Calculated properties

rev-vdW-DF2 run on SiH2I2 adsorbed on Si-terminated IrSi(011) (axes b < a < c) precovered with 19.1 Ir per nm², 1.57 nm² cell (remark: it may split as it lands) finished: net Bader charge on the adsorbate = 0.42 e, work function change on adsorption = -1.00 eV, highest harmonic wavenumber of the adsorbate = 2184 cm-1
r²SCAN+rVV10 run on aniline adsorbed on bare Ru(10-10), coverage 1.09 per nm², intact finished: net Bader charge on the adsorbate = -0.43 e, work function change on adsorption = -1.39 eV
rev-vdW-DF2 run on WCl5 adsorbed on (112)-oriented, Si-terminated tetragonal WSi2 after prior adsorption of 6.4 Cl atoms/nm², supercell area of 1.24 nm² (remark: the surface itself rearranges; the layer has a lower arrangement that the search missed; may include a further rebuilding of the surface) finished: net Bader charge on the adsorbate = -0.37 e, work function change on adsorption = 0.07 eV, highest harmonic wavenumber of the adsorbate = 402 cm-1
rev-vdW-DF2 run on Ti(N(CH3)2)2Cl2 adsorbed on Si-terminated C54-TiSi2(111) precovered with 5.1 I per nm², supercell area of 1.36 nm² finished: net Bader charge on the adsorbate = -0.05 e, work function change on adsorption = -0.21 eV, highest harmonic wavenumber of the adsorbate = 3033 cm-1
rev-vdW-DF2 run on SiICH3 adsorbed on Si-terminated ZrSi2(021) (c < a < b) finished: net Bader charge on the adsorbate = -0.09 e, work function change on adsorption (one adsorbate per 0.92 nm²) = -0.32 eV, highest harmonic wavenumber of the adsorbate = 3028 cm-1
rev-vdW-DF2 run on adsorbed NH on CoAl(110) (mixed Al/Co termination, O precoverage 14.3 nm⁻²), supercell area of 0.91 nm² (remark: the surface itself rearranges; the layer rearranges into a lower form than its reference; an adsorbed state may be short-lived; the layer has a lower arrangement that the search missed; may include a further rebuilding of the surface; the layer is metastable) finished: net Bader charge on the adsorbate = -1.34 e, work function change on adsorption = -0.02 eV, highest harmonic wavenumber of the adsorbate = 3390 cm-1
rev-vdW-DF2 run on CH2OH adsorbed on Rh(211) precovered with hexafluoroacetylacetonate at 1.7 per nm², 1.78 nm² cell, hfac: hexafluoroacetylacetonate (remark: the layer has a lower arrangement that the search missed; the search may have missed a lower arrangement of the layer) finished: net Bader charge on the adsorbate = 0.00 e, work function change on adsorption = -0.23 eV, highest harmonic wavenumber of the adsorbate = 3554 cm-1
rev-vdW-DF2 run on SiH2I2* on acac-precovered NiSi(111) (mixed Ni–Si termination, 1.9 acac ligands/nm²), 1.54 nm² cell, acac: acetylacetonate finished: net Bader charge on the adsorbate = -0.02 e, work function change on adsorption = 0.28 eV, highest harmonic wavenumber of the adsorbate = 2251 cm-1